Computed values

At the CCSD(T)//ωB97X-D3(BJ) level, the gas-phase dissociation InMe2(SiCl3) → InMe2 + SiCl3 (remark: not checked against measurements) shows a bond dissociation energy at 0 K of 2.85 eV. At the r²SCAN-D4//ωB97X-D3(BJ) level, the gas-phase ligand exchange ScCp2Cl + Al(CH3)3 → Sc(CH3)CpCl + Al(CH3)2Cp (remark: not checked against measurements) shows a reaction enthalpy at 298 K of 143.1 kJ/mol. According to LAK on r²SCAN geometries, an O atom (bonded to 2 Ga and 1 Zn at 1.85 to 2.02 Å) (the lower in coupling of 2 such) in In-Ga-Zn oxide (amorphous, 1:3:6 metal atomic ratio) (defect-free, quenched sample 5) (remark: such values missed their lab check; a learned potential made the glass; the sign means little, as η is near 1) has a quadrupole coupling C_Q of ¹⁷O of 3.05 MHz. At the RPBE//rev-vdW-DF2 level, cyclo[C(CH3)CH2CH2CHCH] adsorbed on Hf/N-terminated HfN(100) (remark: the same calculation in rev-vdW-DF2 missed its lab check) shows a formation energy (against CH4(g) and H2(g)) of 6.33 eV. According to ωB97M-V/SMD//B3LYP-D4, the breaking of the Si-N bond of the SiN_x model cluster Si(NH<sub>2</sub>)<sub>2</sub>(OH)-N(SiH<sub>3</sub>)<sub>2</sub> by the H<sub>3</sub>PO<sub>4</sub>/H<sub>3</sub>O⁺ pair in water (3 further explicit waters, etchant at 1 mol/L, its parts already together, associative path) (remark: this method missed its lab check; the change with temperature is unreliable; probably overstates the barrier, as another protonated group would leave first; ωB97M-V's Si-N barriers are far below those from measured etch rates) has a Gibbs energy barrier at 80 °C (largest rise from the reactants or any minimum reached first) of 39.8 kJ/mol, a log10 of the Eyring rate per bond in s⁻¹ (80 °C, 1 mol/L of preassociated etchant) of 7.0, a Gibbs energy barrier at 160 °C (largest rise from the reactants or any minimum reached first) of 41.1 kJ/mol and a log10 of the Eyring rate per bond in s⁻¹ (160 °C, 1 mol/L of preassociated etchant) of 8.0. According to HSE06, palladium at the zirconium position (Pd<sub>Zr</sub>) in monoclinic ZrO<sub>2</sub> (P2<sub>1</sub>/c) (net spin 0 μB at charge -2 and 1 μB at charge -3) (remark: the host also self-traps holes; such values missed their lab check) has an emission width at 0 K (hole capture at charge -3) of 0.62 eV. According to PBEsol on r²SCAN geometries, vacancy-mediated germanium diffusion in RuSi (Pm-3m) (on Si's site, paired with a vacancy of Si) (remark: not checked against measurements; activation energies built on it missed their lab check) has a migration barrier (in all three dimensions) of 1.96 eV and a top of the highest hop in which the guest moves (above the lowest guest-vacancy pair) of 1.89 eV. At the r²SCAN+rVV10 level, a surface N atom (bonded to 2 Ta, and to P of the adsorbate; 0.9 Å above the adsorbate-free surface's top heavy atom) beside reacted PCl3 (split into P (on N and Ta) and 3 × Cl (on Ta)) on distorted form of the adsorbate-free c-TaN(100) surface (coverage 0.65 per nm²) (remark: the thin slab distorts; the surface is metastable, as it has a lower form; other products may be lower) shows a shortest bond length N-Ta of 2.02 Å, a longest bond length N-Ta of 2.03 Å and a bond length N-P (to the adsorbate) of 1.73 Å.